Simulation summary

Co at an interstitial site in wurtzite CdS was studied in DD-RSH-CAM, where its nearest-neighbour Co–S distance, charge state +2 equals 2.33 Å and its nearest-neighbour Co–S distance, charge state +1 equals 2.36 Å. Within HSE, Co-doped 2H-WS2 monolayer (free-standing) with Co replacing W and a neighbouring adsorbed H atom (remark: such sites, shapes and spins missed their lab check) is found to have a nearest-neighbour Co–S distance in charge state -1 of 2.20 Å, a Bader charge of the Co atom in charge state -1 of 0.58 e, a nearest-neighbour H–S distance in charge state -1 of 1.35 Å, a z(H) − z(outer atomic plane), charge state q = -1 of 1.11 Å, a Bader charge of the H atom in charge state -1 of -0.02 e and a total spin magnetisation (q = -2) of 0.0 μB. Co on Mo's site in 2H-MoS2 (P63/mmc) was studied in HSE, where its nearest-neighbour Co–S distance, charge state 0 equals 2.40 Å, its displacement of Co from the lattice site in charge state 0 equals 0.08 Å, its nearest-neighbour Co–S distance, charge state -1 equals 2.40 Å, its displacement of Co from the lattice site in charge state -1 equals 0.06 Å, its nearest-neighbour Co–S distance, charge state -2 equals 2.39 Å and its displacement of Co from the lattice site in charge state -2 equals 0.02 Å.